crystal	system	theory	remark	result
dimer-reconstructed Si(100)-(2×1) surface with each dimer atom capped by one H	etch step (*Si)2(*SiH)SiCl + HCl(g) → (*Si)2SiCl2 + *SiH2 (HCl breaking the Si-Si dimer bond), A = 1.18 nm² per surface cell	r2SCAN+rVV10	-	zero-point correction to the reaction energy (from the separated reactants to the product) 0.08 eV
(2×1) phase of Cl-covered Si(001)	reaction SiH4(g) + Cl* → H* + SiH3Cl(g) (exchange with a surface group; the two bonds swap partners) at a surface Ge atom next to Ge, lateral cell area of 2.36 nm²	r2SCAN+rVV10	other bonds change too	zero-point correction to the reaction energy (from the separated reactants to the separated products) 0.03 eV